Computed values

4H-CSi, substitutional Au impurity at the C site (AuC), 4H polytype, C(h) site, q = +3, no phonon-carrier scattering, directionally averaged by PBEsol (partly with r2SCAN force constants) + T-matrix and Boltzmann transport (remark: the same calculation in r2SCAN missed its lab check on dopants that give free carriers; the defect's scattering is probably a little low; from a small supercell, whose images affect the defect strongly) → critical defect density nc for a 10% loss of lattice thermal conductivity (LTC) at 300 K 1.5e+18 per cm³, critical defect density nc for a 50% loss of lattice thermal conductivity (LTC) at 300 K 3.3e+19 per cm³